DFT results

ZrP2S6 (P42/m), As on S's site, site 4j at 0.18 0.84 0 by r2SCAN with HSE06 band edges -> (+2/+1) double donor level above the valence band 0.16 eV, (+2/+1) double donor level below the conduction band 2.34 eV, (+1/0) donor level above the valence band 1.24 eV, (+1/0) donor level below the conduction band 1.26 eV, (0/-1) acceptor level above the valence band 1.39 eV, (0/-1) acceptor level below the conduction band 1.11 eV
Gd₄Ru₆O₁₉(211) (I23, cubic), outermost layer O, subsurface O, Ru (out of RuO), Ru and 3 O by r²SCAN -> WF 5.58 eV
Al₂TeSe₂ (I4₁md, tetragonal), N_{Se} center by r2SCAN+rVV10 with HSE06 band edges (remark: further charges may be stable) -> number of unpaired electrons in the 0 charge state 1, number of unpaired electrons in the -1 charge state 0.00
gadolinium scandate(112̄0) (P6₃/mmc, hexagonal), outermost layer GdScO₃, subsurface GdScO₃ by r²SCAN -> height of occupied surface states above the valence-band maximum (VBM) 0.17 eV, mean in-plane tensile surface stress 0.7 N/m
Ba₂Cu₃VS₆ (C2/c, monoclinic) by r²SCAN -> calculated smallest direct gap 0.90 eV
hexagonal boron nitride, S_{N} center by HSE06 -> E_ZPL (hole capture, initial charge 0) 3.98 eV, Franck-Condon shift d_FC for capture of a hole by a center of charge 0 0.61 eV, average phonon energy for hole capture in charge state 0 94 meV, Huang–Rhys factor S (lower bound, hole capture, q = 0) 6.5, classical nonradiative hole-trapping barrier (defect charge 0 before capture) 4.62 eV, peak emission energy E_em for hole capture at charge 0 (if radiative) 3.37 eV
Ba₄HfO₆ (R3̄c, rhombohedral), V_{Ba}⁰ center, site 6a at 0 0 0.25, Ba-rich by r²SCAN -> ΔE_f 6.43 eV
rutile SnO2 (P42/mnm), vacancy of O next to a vacancy of Sn by r²SCAN (remark: the host may rearrange around v_O–v_Sn(+1); v_O–v_Sn can rearrange into a lower defect) -> (+1/-1) transition level above the valence band 0.66 eV
Ir₃Si₅ (P2₁/c, monoclinic), Al_{Si} center, site 4e at 0.14 0.11 0.89 by DD-RSH-CAM -> (0/-1) acceptor level above the valence band 0.01 eV, (0/-1) acceptor level below the conduction band 1.30 eV
wurtzite BP (P63mc), B vacancy by r2SCAN with HSE06 band edges (remark: further charges may be stable) -> (0/-1) acceptor level above the valence band 0.82 eV, (0/-1) acceptor level below the conduction band 0.89 eV, (-1/-2) double acceptor level above the valence band 1.48 eV, (-1/-2) double acceptor level below the conduction band 0.23 eV
TaCo2B (P21/c), (010) surface, ending in 2 Co over TaB by r²SCAN -> local magnetic moment of the topmost Co atoms 1.43 μ_B
beta-silicon nitride (P6₃/m, hexagonal), P_{N} center, site 6h at 0.33 0.3 0.25 by r2SCAN with HSE06 band edges (remark: further charges may be stable) -> (+2/+1) double donor level above the valence band 0.03 eV, (+2/+1) double donor level below the conduction band 5.74 eV, (+1/0) donor level above the valence band 0.95 eV, (+1/0) donor level below the conduction band 4.81 eV, (0/-2) transition level above the valence band 5.09 eV, (0/-2) transition level below the conduction band 0.68 eV
Bi₂In₂Te₅(101̄1) (P3̄m1, trigonal), outermost layer Te, subsurface Te, Bi, In and Te by r2SCAN+rVV10 -> mean in-plane tensile surface stress 0.2 N/m
Sc3SeS2 (Immm), (010) surface, ending in Sc3SeS2 over Sc3SeS2 by r²SCAN -> γ_surf 0.50 J m-2
TiNiSi-type MnCoSi, dilute P dopant by r²SCAN (remark: it replaces Si; with a chemical potential of -0.52 eV for the replaced atom) -> impurity solution energy relative to its pure element -0.91 eV
BiGaIr2S6 (P21/m), Pb on Bi's site, in the growth that favours it most by r2SCAN with HSE06 band edges -> formation energy with the Fermi level at midgap 0.26 eV
K₂AuSb (Cmcm, orthorhombic), K diffusion via vacancies, ion charge: 1, path: the easiest by HSE06 on a learned potential's paths -> migration energy 0.21 eV
LaAlO3 (Cmcm), Al vacancy, site 4c at 0 0.41 0.25, in the growth that favours it most by r2SCAN with HSE06 band edges -> formation energy with the Fermi level at midgap 2.12 eV
Cd₃BeTe₄ (I4̄2m, tetragonal), F_{Te} center, in the growth that favours it most by r2SCAN+rVV10 with HSE06 band edges -> formation energy with the Fermi level at midgap 2.20 eV
tetragonal copper(I) sulfide, Cl_{S} center, in the growth that favours it most by r2SCAN with HSE06 band edges -> defect formation energy at the valence band maximum (q = +1) 0.28 eV, defect formation energy at the valence band maximum (q = 0) 1.84 eV, defect formation energy at the valence band maximum (q = -1) 3.55 eV
Na₄CoO₄(101̄) (P1̄, triclinic), outermost layer Na, subsurface NaO, from the bulk band edges by r2SCAN+U -> VBM depth below vacuum 3.76 eV
iridium trifluoride(101̄1) (R3̄c, rhombohedral), outermost layer a half layer of Ir, subsurface F, from the bulk band edges by HSE06 -> CBM depth below vacuum 4.71 eV
SrAgAl6 (P4/mmm), (102) surface, ending in Al over Al and Al by r²SCAN -> shift of the outer Al atoms toward the vacuum, relative to the slab midplane -0.47 Å
Er₃CoSi₃(001) (C2/m, monoclinic), outermost layer Er, subsurface Si and, on the other side, outermost layer ErSi, subsurface ErSi by r²SCAN -> mean surface excess energy per unit area 1.34 J m-2, average isotropic surface stress (positive = tensile) 2.1 N/m